Simulation summary

- gas-phase dissociative electron attachment e⁻ + Al(NEt2) → Al + NEt2⁻: B2GP-PLYP-D3(BJ)//ωB97X-D3(BJ) (remark: not checked against measurements) thermochemical threshold Eth(0 K) 3.04 eV
- third intermediate in the aqueous cleavage of the Si-Ge bond of SiH(OH)2-GeH3 (a cluster model of SiGe) by water, 3 further explicit waters, in pure water, associative path; at this point: with the bond broken and a new group on the center: ωB97M-V/SMD//B3LYP-D4 intrinsic atomic orbital partial charge on the central silicon atom 1.69 e, IAO charge on the leaving Ge -0.34 e
- gaseous TiEt⁻, triplet, anion of: ethyltitanium: r2SCAN-D4//ωB97X-D3(BJ) (remark: the singlet is spin-contaminated, so the true gap is probably about twice this) singlet–triplet electronic energy gap (ES − ET) 0.49 eV
- non-crystalline In–Ga–Zn oxide with [In]:[Ga]:[Zn] = 1:1:4, O atom (bonded to 1 In and 4 Zn; to 4 Zn without the defect; 3.63 Å from the defect) at interstitial H (charge +1; as a hydroxyl; nearest metals In at 2.5 Å, Zn at 2.5 Å, Zn at 2.5 Å, Zn at 2.7 Å and In at 2.8 Å): r2SCAN meta-GGA (remark: not checked against measurements; a learned potential made the glass; includes a lasting rearrangement of the glass; without the cell's charged background, about 0.2 eV higher per unit of positive charge; with the core hole its sign may differ) O 1s binding energy shift without final-state effects, relative to the O average in the defect-free film 0.31 eV, O 1s binding energy shift in the initial-state approximation, relative to the same atom without the defect 0.30 eV